First-principles data

formula  space group  theory  remark  result
Sn2Al2Sr3  Immm  HSE06 + SOC  -  Seebeck coefficient at zero doping and 600 K with 1/τ(E) ∝ DOS(E) -3 μV K⁻¹
GaSr6N5  P63/mcm  HSE06 + SOC  -  Seebeck coefficient at zero doping and 600 K with 1/τ(E) ∝ DOS(E) -976 μV K⁻¹
CuYCaTe2Se  Cmcm  r²SCAN + SOC  The undoped crystal's own electrons and holes change the coefficient by 10 μV/K or more up to 10¹⁹ per cm³ at 900 K, and the second set's often at heavier doping and lower temperature too. Those values hang on the gap, and on giving electrons and holes the same relaxation time. r2SCAN usually makes a gap too narrow. HSE06 gives these bands a gap of 1.01 eV  Seebeck coefficient at zero doping and 300 K with 1/τ(E) ∝ DOS(E) 468 μV K⁻¹
InZr2C MAX phase  -  r²SCAN + SOC  The undoped crystal's own electrons and holes change the coefficient by 10 μV/K or more up to 10²¹ per cm³ at 300 K, up to 10²¹ at 600 K and up to 10²¹ at 900 K, and the second set's often at heavier doping and lower temperature too. Those values hang on the overlap, and on giving electrons and holes the same relaxation time. r2SCAN can close a real gap. HSE06 gives these bands no gap  Seebeck coefficient at zero doping and 600 K with 1/τ(E) ∝ DOS(E) -5 μV K⁻¹
BaAsS2  P21/c  HSE06 + SOC  -  Seebeck coefficient at zero doping and 900 K with 1/τ(E) ∝ DOS(E) -790 μV K⁻¹
InBiS2  R-3m  r²SCAN + SOC  The undoped crystal's own electrons and holes change the coefficient by 10 μV/K or more up to 10²¹ per cm³ at 300 K, up to 10²¹ at 600 K and up to 10²¹ at 900 K, and the second set's often at heavier doping and lower temperature too. Those values, of which some even have their sign reversed, hang on the overlap, and on giving electrons and holes the same relaxation time. r2SCAN can close a real gap. HSE06 gives these bands no gap  Seebeck coefficient at zero doping and 600 K with 1/τ(E) ∝ DOS(E) 1 μV K⁻¹
YZnPO  R-3m  HSE06 + SOC  -  Seebeck coefficient at zero doping and 900 K with 1/τ(E) ∝ DOS(E) 607 μV K⁻¹
Ca4SiN4  P21/c  r²SCAN + SOC  The holes are so heavy that they may hop rather than move in bands, which the calculation assumes  Seebeck coefficient at zero doping and 900 K with 1/τ(E) ∝ DOS(E) -1007 μV K⁻¹
As2Te2Se  R-3m  HSE06 + SOC  -  Seebeck coefficient at zero doping and 300 K with 1/τ(E) ∝ DOS(E) -995 μV K⁻¹
gamma′-GaSe  -  r²SCAN + SOC  -  Seebeck coefficient at zero doping and 600 K with 1/τ(E) ∝ DOS(E) -880 μV K⁻¹
PtPd2MgO6  Cmmm  HSE06 + SOC  -  Seebeck coefficient at zero doping and 300 K with 1/τ(E) ∝ DOS(E) -239 μV K⁻¹; Seebeck coefficient at zero doping and 600 K with 1/τ(E) ∝ DOS(E) 21 μV K⁻¹; Seebeck coefficient at zero doping and 900 K with 1/τ(E) ∝ DOS(E) 142 μV K⁻¹
Sn2P2Se6  P21/c  r²SCAN + SOC  The undoped crystal's own electrons and holes change the coefficient by 10 μV/K or more up to 10¹⁸ per cm³ at 900 K, and the second set's often at heavier doping and lower temperature too. Those values hang on the gap, and on giving electrons and holes the same relaxation time. r2SCAN usually makes a gap too narrow. HSE06 gives these bands a gap of 1.67 eV  Seebeck coefficient at zero doping and 600 K with 1/τ(E) ∝ DOS(E) -890 μV K⁻¹
VAgBaS4  P21/m  r²SCAN + SOC  The undoped crystal's own electrons and holes change the coefficient by 10 μV/K or more up to 10¹⁸ per cm³ at 900 K, and the second set's often at heavier doping and lower temperature too. Those values hang on the gap, and on giving electrons and holes the same relaxation time. r2SCAN usually makes a gap too narrow. HSE06 gives these bands a gap of 1.83 eV  Seebeck coefficient at zero doping and 600 K with 1/τ(E) ∝ DOS(E) 0 μV K⁻¹; Seebeck coefficient at zero doping and 900 K with 1/τ(E) ∝ DOS(E) 56 μV K⁻¹
HgAg2GeO4  Fmm2  HSE06 + SOC  -  Seebeck coefficient at zero doping and 600 K with 1/τ(E) ∝ DOS(E) -641 μV K⁻¹; Seebeck coefficient at zero doping and 900 K with 1/τ(E) ∝ DOS(E) -409 μV K⁻¹
BiRhTi  F-43m  HSE06 + SOC  -  Seebeck coefficient at zero doping and 600 K with 1/τ(E) ∝ DOS(E) 886 μV K⁻¹; Seebeck coefficient at zero doping and 900 K with 1/τ(E) ∝ DOS(E) 606 μV K⁻¹
AgBaTeF  P4/nmm  r²SCAN + SOC  -  Seebeck coefficient at zero doping and 900 K with 1/τ(E) ∝ DOS(E) -866 μV K⁻¹
Heusler LiAg2In  Fm-3m  HSE06 + SOC  -  Seebeck coefficient at zero doping and 300 K with 1/τ(E) ∝ DOS(E) -1 μV K⁻¹; Seebeck coefficient at zero doping and 600 K with 1/τ(E) ∝ DOS(E) -2 μV K⁻¹; Seebeck coefficient at zero doping and 900 K with 1/τ(E) ∝ DOS(E) -3 μV K⁻¹
GaGeS  R-3m  HSE06 + SOC  -  Seebeck coefficient at zero doping and 300 K with 1/τ(E) ∝ DOS(E) -926 μV K⁻¹
Zr2NiP2  P63/mmc  r²SCAN + SOC  The undoped crystal's own electrons and holes change the coefficient by 10 μV/K or more up to 10²¹ per cm³ at 300 K, up to 10²¹ at 600 K and up to 10²¹ at 900 K, and the second set's often at heavier doping and lower temperature too. Those values, of which some even have their sign reversed, hang on the overlap, and on giving electrons and holes the same relaxation time. r2SCAN can close a real gap. HSE06 gives these bands no gap  Seebeck coefficient at zero doping and 300 K with 1/τ(E) ∝ DOS(E) -16 μV K⁻¹
Zr2N2Se  P63/mmc  r²SCAN + SOC  The undoped crystal's own electrons and holes change the coefficient by 10 μV/K or more up to 10¹⁸ per cm³ at 600 K and up to 10¹⁹ at 900 K, and the second set's often at heavier doping and lower temperature too. Those values hang on the gap, and on giving electrons and holes the same relaxation time. r2SCAN usually makes a gap too narrow. HSE06 gives these bands a gap of 1.13 eV  Seebeck coefficient at zero doping and 600 K with 1/τ(E) ∝ DOS(E) -54 μV K⁻¹
NiScSi3  Cmmm  r²SCAN + SOC  The undoped crystal's own electrons and holes change the coefficient by 10 μV/K or more up to 10²¹ per cm³ at 300 K, up to 10²¹ at 600 K and up to 10²¹ at 900 K, and the second set's often at heavier doping and lower temperature too. Those values hang on the overlap, and on giving electrons and holes the same relaxation time  Seebeck coefficient at zero doping and 300 K with 1/τ(E) ∝ DOS(E) 0 μV K⁻¹; Seebeck coefficient at zero doping and 600 K with 1/τ(E) ∝ DOS(E) 0 μV K⁻¹; Seebeck coefficient at zero doping and 900 K with 1/τ(E) ∝ DOS(E) 0 μV K⁻¹
ZnO  P3m1  r²SCAN + SOC  The undoped crystal's own electrons and holes change the coefficient by 10 μV/K or more up to 10¹⁸ per cm³ at 900 K, and the second set's often at heavier doping and lower temperature too. Those values hang on the gap, and on giving electrons and holes the same relaxation time. r2SCAN usually makes a gap too narrow. HSE06 gives these bands a gap of 2.44 eV  Seebeck coefficient at zero doping and 600 K with 1/τ(E) ∝ DOS(E) -936 μV K⁻¹
BiTe  P-3m1  HSE06 + SOC  -  Seebeck coefficient at zero doping and 300 K with 1/τ(E) ∝ DOS(E) 18 μV K⁻¹
TiAg4Se4  I-42m  HSE06 + SOC  -  Seebeck coefficient at zero doping and 900 K with 1/τ(E) ∝ DOS(E) 462 μV K⁻¹